Calculated properties

wurtzite Si₀.₅Ge₀.₅ (112̄0), 11.9 Å film, hydrogen-capped by MS2 (remark: doubtful: it includes the strain energy of another functional's geometry) => surface energy relative to the bulk and H2 molecules 0.146 J/m²
C49 titanium disilicide by DFT-LDA => density of states within about 0.2 eV of the Fermi level 0.255 states/eV per atom
YInGaAlN₄ (Cm) by PET-OMAD-S (machine-learned potential) => formation energy -0.78 eV/atom
La₃LuO₆ (Cm), neutral missing O atom (site 5 of 6), 30-atom cell by DFT-LDA => mean outward shift of the defect site's first shell of neighbours 0.012 Å, largest shift of a host atom 0.158 Å
ordered Mg₀.₅Zn₀.₅O (R3̄m), neutral missing Mg atom, under -1.6% of biaxial strain in the (0001) plane ({111} on the underlying cubic axes), 28-atom cell by GGA-PBE (remark: doubtful: the moment doesn't fit the electron count, so bands are partly filled on this k-mesh) => net spin moment of the cell 1.059 μB, largest spin moment on one atom 0.088 μB
rock-salt TiC (Fm-3m), (001) surface, 12.9 Å film by DFT-LDA (remark: doubtful: it includes the strain energy of another functional's geometry) => surface energy 2.07 J/m2 [experiment: TiC (Fm-3m): mean surface energy 1.19 J/m² (polycrystal)]
MoGeSi (P2₁/m) by GGA-PBE => volume 15.1 Å³/atom
Li3Ag3Sn2 (Pmmm) by GGA-PBE => formation energy -0.23 eV/atom
ordered W₀.₅Mo₀.₅N (P3m1), neutral missing W atom (site 1 of 2), 32-atom cell by GGA-PBEsol => density of states within about 0.4 eV of the Fermi level 0.398 states/eV per atom
ordered Ga₀.₅Al₁.₅O₃ (R3̄) by r²SCAN => lattice constant a 4.871 Å, lattice constant c 13.51 Å, density 4.425 g/cm³, mean distance to the nearest neighbour 1.858 Å, shortest distance between two atoms 1.834 Å
Ge₄Bi₃SbTe₁₀ (Pm) by PET-OMat-S (machine-learned potential) => highest zone-centre vibration of the computed cell 169.9 cm⁻¹, energy of mixing from Ge2Sb2Te5 and Ge2Bi2Te5 in the Cm structure 0.788 meV/atom
ordered Hf₀.₅Ti₀.₅O₂ (100) (P4̄2₁m), 9.5 Å film by GGA-PBE => ionization potential 7.53 eV